Calculated properties

According to BEEF-vdW, AgV7 (Im-3m) has a density of states within about 0.2 eV of the Fermi level of 1.381 states/eV per atom, a shear modulus (Hill average) of 54.38 GPa, a Young's modulus (Hill average) of 147.7 GPa, an elastic constant C11 of 245.8 GPa, an elastic constant C12 of 136.8 GPa and an elastic constant C44 of 54.33 GPa. According to DFT-LDA, NbZrHfSe6 (P3m1) has a density of states within about 0.2 eV of the Fermi level of 0.889 states/eV per atom. At the WC level, V2LaSi2C (P4/mmm) (+2.4% shear strain between [100] and [001]) shows a density of states within about 0.2 eV of the Fermi level of 0.608 states/eV per atom. At the OFR2 level, Cu3Ag2 (R-3m) shows a density of states within about 0.2 eV of the Fermi level of 0.290 states/eV per atom.